DFT results

Within rev-vdW-DF2//r2SCAN+rVV10, the removal of one surface atom as HfBr4(g) on initially bare monoclinic HfO$_2$ ($\bar{1}$11) surface at a HBr coverage of 6.9 nm⁻² (1.31 nm² cell) (remark: not checked against measurements; a rebuilt layer, which a real surface needn't reach; an upper bound) is found to have an energy of removal at the most favourable site found, using surface ligands where any are needed of 3.34 eV.
Within ωB97M-V//ωB97X-D3(BJ), gaseous InH(NMe2)2 (name: bis(dimethylamido)hydridoindium) is found to have a N 2p weight in the hole orbital created by vertical ionization of 77 %, a H 1s weight in the hole orbital created by vertical ionization of 18 % and an rms radius of the hole orbital for vertical ionization of 2.2 Å.
Within LAK on r2SCAN geometries, a Zn atom (bonded to 4 O; 3.81 Å from the defect) at an O vacancy holding one H (charge -1; as H on metal; the missing O was bonded to 1 In, 1 Ga and 1 Zn; nearest metals Ga at 1.7 Å, In at 2.1 Å, Zn at 2.5 Å, Ga at 2.9 Å and Ga at 3.1 Å) in amorphous phase of In-Ga-Zn-O with 1:2:1 cation stoichiometry (remark: such values missed their lab check; a learned potential made the glass; it may ionize in a larger cell; metals trap two of the electrons, and in HSE06 such forms are almost never as stable as charge +1) is found to have a ⁶⁷Zn NMR quadrupolar coupling parameter C_Q of 17.4 MHz.
the aqueous oxidation of the Si-Si bond of Si(OSiH3)(SiH3)2-SiH3 (a cluster model of silicon under its native oxide) by peracetic acid (3 further explicit waters, etchant at 1 mol/L, multistep oxidation) was studied in LC-ωPBE-D3(BJ)/SMD//B3LYP-D4 (remark: this method missed its lab check), where its ΔG of the reactant complex vs. separated reactants (25 °C) equals 23.3 kJ mol⁻¹, its free energy ΔG of the reaction intermediate referenced to infinitely separated reactants (adduct, 25 °C) equals 72.3 kJ mol⁻¹, its Gibbs free energy of TS2 (Si–O formation, Si–Si and O–O cleavage, H transfer) relative to the separated reactants at 25 °C equals 114.2 kJ mol⁻¹ and its relative free energy of the product complex (PC) at 25 °C, with the sum of the isolated reactants set to zero equals -490.5 kJ mol⁻¹.
a (001) superlattice of rock-salt MgO and BeO (3 and 1 cation planes in turn, stress-free, space group P21) was studied in r2SCAN+rVV10 (remark: not checked against measurements; functionals give different space groups), where its effective coordination number of Be equals 2.9, its largest deviation of Be from its ideal lattice site equals 0.64 Å and its largest deviation of O from its ideal lattice site equals 0.30 Å.
C on Si's site next to Cl on C's site in 4H-SiC (P63mc) (4H polytype, charge +1, Cs symmetry) was studied in PBEsol at r2SCAN's lattice, where its ⟨d(C–C)⟩ over 3 C neighbors of the defect C equals 1.578 Å.
gaseous IrCp(NH3) (name: ammine(cyclopentadienyl)iridium) was studied in binary-encounter-Bethe (BEB) theory on Hartree-Fock orbitals with an ωB97M-V threshold (remark: not checked against measurements; Hartree-Fock's electronic state may differ from DFT's), where its peak electron-impact total ionization cross section (TICS) equals 22.7 Å² and its peak position of the electron-impact ionization cross section equals 69 eV.
anatase TiO$_2$ co-doped with 2 Al substituting for Ti and 2 interstitial Li per 8 formula units (lowest arrangement found, stress-free, space group P-4m2, the ideal anatase cell's axes a ≤ b) was studied in GGA-PBEsol (remark: the same calculation in r2SCAN+rVV10 missed its lab check), where its polar soft-mode frequency ω$_{SM}$ along a equals 52 cm-1, its frequency of the b-polarised soft phonon equals 52 cm-1, its soft-mode frequency ω$_s$ in the c direction equals 164 cm-1, its fraction of the a-axis ionic permittivity due to the soft mode equals 0.59, its Δε$_{soft}$/ε$_{ion}$ along b equals 0.59 and its ratio of the soft-mode dielectric strength to the ionic permittivity along c equals 0.43.
Within r²SCAN, substitutional Ni on Al sites at the Σ27 (1 $\bar{4}$ 1)/($\bar{1}$1 $\bar{4}$ 5) asymmetric grain boundary (35.4°) of CsCl-type NiAl (lowest arrangement found, 3.83 antisite atoms per nm²) (remark: not checked against measurements) is found to have a mean energy change per antisite atom on segregation from a substitutional site in bulk NiAl (negative if bound) of -0.61 eV.
Within vdW-DF2, trifluoroacetylacetone (enol) adsorbed on bare Ir(111) (coverage 0.98 per nm², intact) (remark: the same calculation in r2SCAN+rVV10 missed its lab check) is found to have an adsorption energy E$_{ads}$ (negative = exothermic) of -0.64 eV.
Within r2SCAN on r2SCAN+rVV10 geometries, a surface Mo atom (bonded to O and 10 Mo, and to C and Ru of the adsorbate; 1.2 Å below the adsorbate-free surface's top heavy atom; one of 2 alike) beside reacted tricarbonyl(1,3-cyclohexadiene)ruthenium (split into C8H8O2Ru (on Mo and O) and CO (on Mo)) on Mo(110), with half a layer of O in threefold hollows (2×1) (coverage 0.89 per nm²) (remark: other products may be lower) is found to have a net Bader charge of the molybdenum atom in the ground state of 0.41 e, a Bader charge on Mo in the core-hole state, including the charge of the hole of -0.07 e and a range (max − min) of Mo 3d5/2 shifts over like atoms in the initial-state approximation of 0.26 eV.
Within r2SCAN+rVV10, the etch step (*Si)(*SiH)2Si(OH) + H2O(g) + H2O(g) → (*Si)(*SiH)Si(OH)2 + *SiH2 + H2O(g) (H2O breaking the Si-Si chain bond, with a second H2O as the proton's relay) on (110)-oriented silicon in which every top surface atom carries one H atom (1.25 nm² cell) is found to have a length of the newly formed Si–O bond in the product of 1.67 Å and a length of the newly formed Si–H bond in the product of 1.50 Å.
Within DFT-LDA, rocksalt MgO with 1 Mg replaced by Be in a supercell of 16 formula units ((001) film at -2% biaxial strain, space group Cm, pseudocubic axes a ≤ b, single domain at 0 K and fixed strain) (remark: not checked against measurements; r2SCAN+rVV10 misses the rise in permittivity seen in real (Be,Mg)O films) is found to have a secant permittivity along the film normal between ±1 MV/cm of 12.0, an out-of-plane induced polarization at 1 MV/cm (stiffer sense) of 0.97 μC/cm² and a capacitive energy density at 1 MV/cm (E ⊥ film plane, stiffer bias direction) of 0.49 J/cm³.
Within r2SCAN-D4/SMD//B3LYP-D4, the oxidative reaction of CH3C(O)OOH with the Si–Si linkage of the silicon model cluster SiHF$_2$–SiH$_3$ in aqueous medium (3 further explicit waters, etchant at 1 mol/L, multistep oxidation) (remark: this method missed its lab check; in ωB97M-V/SMD it lies below a neighboring minimum, so is no barrier from that side) is found to have a ΔG$_{TS1}$ referenced to the separate reactants (Si–O bond making and H transfer, T = 25 °C) of 20.4 kJ mol⁻¹.
the NH$_2$O⁻-induced splitting of the Si–N bond of the water-solvated silicon nitride cluster Si(NHSiH$_3$)$_2$F-NHSiH$_3$ (3 further explicit waters, etchant at 1 mol/L, associative path) was studied in PBE0-D3(BJ)/SMD//B3LYP-D4 (remark: this method missed its lab check), where its ΔG of the reactant complex vs. separated reactants (25 °C) equals 12.2 kJ mol⁻¹, its ΔG of the first intermediate (adduct) vs. separated reactants at 25 °C equals -12.8 kJ mol⁻¹, its Gibbs free energy of the second intermediate (adduct) relative to the separated reactants at 25 °C equals 30.6 kJ mol⁻¹, its Gibbs free energy of TS3 (Si-N bond cleavage) relative to the separated reactants at 25 °C equals 44.6 kJ mol⁻¹ and its relative free energy of the product complex (PC) at 25 °C, with the sum of the isolated reactants set to zero equals -42.8 kJ mol⁻¹.
wurtzite ZnO ((0001) film at +3% biaxial strain, lowest unconstrained path found for polarization reversal in 48 formula units) was studied in r2SCAN+rVV10, where its average volume per cation in the transition-state structure equals 24.08 Å³, its c/a ratio at the transition state equals 1.516 and its calculated E$_g$ (at the transition state) equals 1.25 eV.